formula; space group; system; functional; absorption cross-section at the first Fe K-edge peak with a full core hole [Mb]
Hf-Nb-Fe-Rh compound HfNbFe3Rh; R3m; element: Fe, hole: whole; r2SCAN, with a whole hole; 0.0331